Formula	Space group	Case	Theory	Remark	Result
Mn5TiO12	C2/m	-	r2SCAN+U+rVV10	-	average partial charge on manganese by Bader partitioning 1.99 e; average partial charge on titanium by Bader partitioning 2.37 e; average partial charge on oxygen by Bader partitioning -1.03 e
Ru3Ga2Al	Cmmm, No. 65	-	DFT-r2SCAN	-	Fermi-level DOS projected onto Ru 4d orbitals (per eV per Ru atom) 1.49; Fermi-level DOS projected onto Ga 4s orbitals (per eV per Ga atom) 0.008; Fermi-level DOS projected onto Ga 4p orbitals (per eV per Ga atom) 0.13; Fermi-level DOS projected onto Al 3p orbitals (per eV per Al atom) 0.14
TiW	P2_1/m, No. 11	-	DFT-r2SCAN	metallic, and in good metals electrons carry most of the heat	electronic thermal conductivity from the Wiedemann–Franz law at 300 K 31 W m⁻¹ K⁻¹; bulk-to-shear modulus ratio 2.89; longitudinal wave velocity 4.94 km s⁻¹; transverse acoustic velocity 2.40 km s⁻¹; mean sound velocity v_m 2.70 km s⁻¹; T_Debye 318 K; minimum lattice thermal conductivity κ_min 0.85 W m⁻¹ K⁻¹
Ta2BP	P6_3/mmc, No. 194	-	DFT-r2SCAN	-	Re(ε) at 633 nm 3.0; optical dielectric constant (imaginary part, 633 nm) 20
ScHfGe4	Amm2, No. 38	-	DFT-r2SCAN	-	average partial charge on scandium by Bader partitioning 1.50 e; average partial charge on hafnium by Bader partitioning 1.52 e; average partial charge on germanium by Bader partitioning -0.76 e
YFe4Si2	Pnnm, No. 58	-	DFT-r2SCAN	-	minimum iron–silicon bond distance d_min 2.36 Å; nearest-neighbour Fe–Fe distance 2.41 Å; minimum yttrium–silicon bond distance d_min 2.89 Å
Y2Se2S	Immm, No. 71	-	r2SCAN+rVV10 shifted to the HSE06 gap	-	index of refraction for a-polarized light (589 nm) 2.77; refractive index n along [010] at λ = 589 nm 2.72; refractive index along the c axis at 589 nm 2.65
MnSO4 (manganese(II) sulfate)	F-43m, No. 216	-	r2SCAN+U	-	logarithmic derivative of the magnetic moment with respect to volume 0.04; bulk modulus −V(∂P/∂V) 63.9 GPa
C28H18N4O8Zn2	P-1, No. 2	-	r2SCAN+rVV10 shifted to the HSE06 gap	-	589 nm refractive index for polarization 23° off the c-axis 1.68; refractive index at 589 nm in a direction 23° from the b axis 1.83; n (λ = 589 nm, E at 36° to a) 1.99
BaDy2MnO5	Pnma, No. 62	-	r2SCAN+U shifted to the HSE06 gap	4f levels left out	E_onset (direct absorption, α = 1/μm) 4.35 eV; calculated excess of the optical onset over the energy gap 1.47 eV; E_onset (direct absorption, α = 10/μm) 5.32 eV; linear absorption coefficient (direct transitions, 589 nm) 0.00 per μm; ideal solar cell efficiency η (thickness L = 0.5 μm, direct absorption) 0.5 %
SrPuH2Cl8	C2/m, No. 12	-	DFT-HSE06	-	calculated band gap 2.6 eV
C12H8Cl2MnN4	P2_1/c, No. 14	-	r2SCAN+rVV10	-	hole mass along the a-axis 1.7 m₀
Y3IrSn3	C2/m, No. 12	193Ir Mössbauer spectrum	DFT-r2SCAN	-	Ir Mössbauer shift δ (w.r.t. Ir metal) 0.23 mm/s
Mg4RhZn	I4/mcm	-	DFT-r2SCAN	-	imaginary part of the interband dielectric function at 3 eV 9.7; imaginary part of the interband dielectric function at 5 eV 3.0
Ca2Mg	Cmcm, No. 63	-	DFT-r2SCAN	-	formation enthalpy 0.0 eV/atom
C16H24Cl4CuN2	C2, No. 5	-	r2SCAN+rVV10	-	magnetic moment per atom 0.0 μB/atom
cotunnite-type PbBr2	Pnma	-	r2SCAN+rVV10	-	bulk-to-shear modulus ratio 2.74; longitudinal wave velocity 2.44 km s⁻¹; transverse acoustic velocity 1.21 km s⁻¹; mean sound velocity v_m 1.36 km s⁻¹; T_Debye 130 K; minimum lattice thermal conductivity κ_min 0.28 W m⁻¹ K⁻¹
Ba2Zn3Al	Cm	-	DFT-r2SCAN	-	Drude plasma energy ħΩ_p 3.10 eV; rms Fermi velocity ⟨v_F²⟩^(1/2) 3.80 ×10⁵ m/s; resistivity–mean free path product (ρλ) 22.8 ×10⁻¹⁶ Ω m²; lowest plasma frequency ω_p 2.38 eV; highest plasma frequency ω_p in any direction 3.50 eV; best-axis ρλ 19.0 ×10⁻¹⁶ Ω m²
Sc3ZnN	R-3c, No. 167	-	DFT-r2SCAN	-	lightness in the CIE L*a*b* color space 73; color coordinate a* 0.00; b* 0.00; chroma (C*_ab) 0.00
Ni4GeSi3	Pm, No. 6	-	DFT-r2SCAN	-	elastic constant C44 107 GPa; elastic constant C55 136 GPa; elastic constant C66 134 GPa; elastic constant C15 5.5 GPa; elastic constant C25 -0.4 GPa; elastic constant C35 -7.4 GPa
LiLa2FeO6	R-3, No. 148	-	r2SCAN + spin-orbit coupling	-	magnetocrystalline anisotropy energy per unit volume 0.040 MJ/m³; MCA energy 0.028 meV per magnetic atom
Ca6Rh2N	P2_1/c, No. 14	-	DFT-r2SCAN	-	elastic constant C11 63.3 GPa; elastic constant C12 30.7 GPa; elastic constant C13 26.4 GPa; elastic constant C22 62.5 GPa; elastic constant C23 36.2 GPa; elastic constant C33 58.5 GPa
LaPd3Ga2	P6/mmm	-	DFT-r2SCAN	-	electronic density of states at the Fermi level N(E_F) 0.46 per eV per atom
La3Mg3Ni2	C2/m, No. 12	-	DFT-r2SCAN	-	principal component of the electric field gradient at the nickel site 9.99 ×10²¹ V/m²; EFG asymmetry parameter η at the Ni site 0.17; abs(C_Q) for Ni 39.1 MHz; highest Ni NQR frequency 19.7 MHz
Y4RhIn12	Im-3m, No. 229	-	DFT-r2SCAN	-	Re(ε) at 633 nm -4.1; optical dielectric constant (imaginary part, 633 nm) 26
Cs3Ag2PbF9	P-3m1, No. 164	-	DFT-r2SCAN	-	average partial charge on cesium by Bader partitioning 0.92 e; average partial charge on silver by Bader partitioning 1.10 e; average partial charge on lead by Bader partitioning 1.81 e; average partial charge on fluorine by Bader partitioning -0.75 e
LaCuI	P-3m1, No. 164	-	DFT-HSE06	-	calculated band gap 0.0 eV
NaTl2ScI6	R3, No. 146	-	r2SCAN+rVV10	-	average QTAIM atomic volume of Na 9.8 Å^3; average QTAIM atomic volume of Tl 35.5 Å^3; average QTAIM atomic volume of Sc 11.4 Å^3; average QTAIM atomic volume of I 49.9 Å^3
Y3Bi2As	P-3m1, No. 164	-	r2SCAN+rVV10	-	average QTAIM atomic volume of Y 16.8 Å^3; average QTAIM atomic volume of Bi 43.0 Å^3; average QTAIM atomic volume of As 36.0 Å^3
Gd2Mo3O12 (gadolinium molybdate)	Pba2, No. 32	-	DFT-r2SCAN	-	elastic constant C44 26.6 GPa; elastic constant C55 27.0 GPa; elastic constant C66 33.8 GPa
La2Pt3AuGe4	P-4m2	-	DFT-r2SCAN	-	average QTAIM atomic volume of La 21.2 Å^3; average QTAIM atomic volume of Pt 23.2 Å^3; average QTAIM atomic volume of Au 22.0 Å^3; average QTAIM atomic volume of Ge 16.0 Å^3
Fr6H5I	C2/m, No. 12	-	r2SCAN+rVV10	-	volume 38 A^3/atom